Simulation summary

KSi [I4$_{1}$/acd]; r2SCAN; rms vibrational amplitude of potassium in the c direction at 298 K 0.170 Å; rms thermal displacement of K atoms normal to the c axis at 298 K 0.166 Å; rms vibrational amplitude of silicon in the c direction at 298 K 0.142 Å; rms thermal displacement of Si atoms normal to the c axis at 298 K 0.143 Å
CaFe2O4-type Dy$_{2}$BaO$_{4}$; r2SCAN; square root of the a-axis mean-square displacement of Ba at 298 K 0.077 Å; rms vibrational amplitude of Ba in the b direction at 298 K 0.076 Å; rms vibrational amplitude of barium in the c direction at 298 K 0.084 Å; square root of the a-axis mean-square displacement of Dy at 298 K 0.068 Å; rms vibrational amplitude of Dy in the b direction at 298 K 0.061 Å; rms vibrational amplitude of dysprosium in the c direction at 298 K 0.066 Å
CaMoSbO6 [C2/c]; r2SCAN+U; square root of the a-axis mean-square displacement of Ca at 298 K 0.098 Å; rms vibrational amplitude of Ca in the b direction at 298 K 0.102 Å; rms vibrational amplitude of calcium in the c direction at 298 K 0.082 Å; square root of the a-axis mean-square displacement of Mo at 298 K 0.067 Å; rms vibrational amplitude of Mo in the b direction at 298 K 0.075 Å; rms vibrational amplitude of molybdenum in the c direction at 298 K 0.098 Å
BaNb$_{2}$O$_{11}$P$_{2}$ [R-3c]; r2SCAN; rms vibrational amplitude of barium in the c direction at 298 K 0.093 Å; rms thermal displacement of Ba atoms normal to the c axis at 298 K 0.114 Å; rms vibrational amplitude of niobium in the c direction at 298 K 0.077 Å; rms thermal displacement of Nb atoms normal to the c axis at 298 K 0.071 Å; rms vibrational amplitude of phosphorus in the c direction at 298 K 0.079 Å; rms thermal displacement of P atoms normal to the c axis at 298 K 0.068 Å
Cu5Ge [Cmmm]; r2SCAN; square root of the a-axis mean-square displacement of Cu at 298 K 0.087 Å; rms vibrational amplitude of Cu in the b direction at 298 K 0.089 Å; rms vibrational amplitude of copper in the c direction at 298 K 0.087 Å; square root of the a-axis mean-square displacement of Ge at 298 K 0.079 Å; rms vibrational amplitude of Ge in the b direction at 298 K 0.088 Å; rms vibrational amplitude of germanium in the c direction at 298 K 0.083 Å
SrInF5 [C2/c]; r2SCAN; square root of the a-axis mean-square displacement of Sr at 298 K 0.095 Å; rms vibrational amplitude of Sr in the b direction at 298 K 0.098 Å; rms vibrational amplitude of strontium in the c direction at 298 K 0.100 Å; square root of the a-axis mean-square displacement of In at 298 K 0.091 Å; rms vibrational amplitude of In in the b direction at 298 K 0.091 Å; rms vibrational amplitude of indium in the c direction at 298 K 0.087 Å
GaCaB$_{3}$O$_{7}$ [Cmme]; r2SCAN; square root of the a-axis mean-square displacement of Ca at 298 K 0.093 Å; rms vibrational amplitude of Ca in the b direction at 298 K 0.091 Å; rms vibrational amplitude of calcium in the c direction at 298 K 0.090 Å; square root of the a-axis mean-square displacement of Ga at 298 K 0.069 Å; rms vibrational amplitude of Ga in the b direction at 298 K 0.053 Å; rms vibrational amplitude of gallium in the c direction at 298 K 0.050 Å
Ta$_{2}$RuO$_{7}$F [Cmmm]; r2SCAN; square root of the a-axis mean-square displacement of Ru at 298 K 0.055 Å; rms vibrational amplitude of Ru in the b direction at 298 K 0.048 Å; rms vibrational amplitude of ruthenium in the c direction at 298 K 0.058 Å; square root of the a-axis mean-square displacement of Ta at 298 K 0.058 Å; rms vibrational amplitude of Ta in the b direction at 298 K 0.051 Å; rms vibrational amplitude of tantalum in the c direction at 298 K 0.047 Å
ferruccite (NaBF$_{4}$) [Cmcm]; r2SCAN; square root of the a-axis mean-square displacement of Na at 298 K 0.155 Å; rms vibrational amplitude of Na in the b direction at 298 K 0.134 Å; rms vibrational amplitude of sodium in the c direction at 298 K 0.128 Å; square root of the a-axis mean-square displacement of B at 298 K 0.127 Å; rms vibrational amplitude of B in the b direction at 298 K 0.114 Å; rms vibrational amplitude of boron in the c direction at 298 K 0.126 Å
LaP$_{5}$O$_{14}$ [P2$_{1}$/c]; r2SCAN; square root of the a-axis mean-square displacement of La at 298 K 0.079 Å; rms vibrational amplitude of La in the b direction at 298 K 0.076 Å; rms vibrational amplitude of lanthanum in the c direction at 298 K 0.074 Å; square root of the a-axis mean-square displacement of P at 298 K 0.082 Å; rms vibrational amplitude of P in the b direction at 298 K 0.089 Å; rms vibrational amplitude of phosphorus in the c direction at 298 K 0.077 Å
BeLiKF$_{4}$ [P6$_{3}$]; r2SCAN; rms vibrational amplitude of fluorine in the c direction at 298 K 0.193 Å; rms thermal displacement of F atoms normal to the c axis at 298 K 0.169 Å
Bi$_{2}$SmO$_{4}$I [P4/mmm]; r2SCAN; rms vibrational amplitude of iodine in the c direction at 298 K 0.131 Å; rms thermal displacement of I atoms normal to the c axis at 298 K 0.111 Å